Ti3Ni12Zn (P4/mmm) / r2SCAN / energy of formation: -0.38 eV per atom
Y2Ni5P3 (Cmc21) / r2SCAN / mean Bader charge (Y): 1.74 e / mean Bader charge (Ni): -0.17 e / mean Bader charge (P): -0.87 e